[rev-vdW-DF2] the reaction CH2CHC* → CHCHC* + H* on Pt(111) (remark: not checked against measurements): ΔE_r (each adsorbed species calculated separately) = 0.37 eV
[RPBE//rev-vdW-DF2] elementary step *OH → *H + *O on Ir(100) (remark: not checked against measurements): ΔE_r (each adsorbed species calculated separately) = 0.07 eV